Task: estimate the r2SCAN meta-GGA result for YLuCo4Ge4 [Cmmm].
Answer: mean interatomic distance between lutetium and its 16 nearest neighbouring atoms 3.107 Å